[BEEF-vdW] NaLiSe2 (P-6m2, #187): density of states within about 0.2 eV of the Fermi level = 0.244 states/eV per atom, mean Fermi velocity = 2.861 10⁵ m/s